First-principles data

[r²SCAN] NaRu2O4 (space group Pnma): maximum sphere-projected spin moment = 0.80 μ_B, energy of the most stable non-altermagnetic spin configuration with respect to the most stable altermagnetic one = -13 meV per magnetic atom
[r²SCAN] NbCoAu (space group I4mm): maximum sphere-projected spin moment = 1.37 μ_B
[r2SCAN+rVV10] Rb2MnSeS2 (space group C2/m, No. 12): maximum sphere-projected spin moment = 2.59 μ_B
[r2SCAN+U] CaLaFeVO6 (space group Pc, No. 7): maximum sphere-projected spin moment = 3.95 μ_B, average spin splitting in the highest 1 eV of occupied states = 0.014 eV, splitting between spin-up and spin-down bands averaged over the bottom 1 eV of empty states = 0.014 eV, energy of the most stable non-altermagnetic spin configuration with respect to the most stable altermagnetic one = 3.1 meV per magnetic atom
[r²SCAN] Bi6IrO12 (space group R-3, No. 148): maximum sphere-projected spin moment = 1.01 μ_B
[r²SCAN] CrCm2O6 (space group C2/c, No. 15): maximum sphere-projected spin moment = 6.35 μ_B, energy of the most stable non-altermagnetic spin configuration with respect to the most stable altermagnetic one = -8.4 meV per magnetic atom
[r2SCAN+rVV10] C5H5Cl2CuNO (space group P2_1/c, No. 14): maximum sphere-projected spin moment = 0.57 μ_B, energy of the most stable non-altermagnetic spin configuration with respect to the most stable altermagnetic one = -38 meV per magnetic atom
[r2SCAN+U] InMoO4 (space group C2/c): maximum sphere-projected spin moment = 0.50 μ_B